Calculated properties

PBEsol gives Nb2CrMnP2 in Pmn21 a volume of 13 Å³ per atom.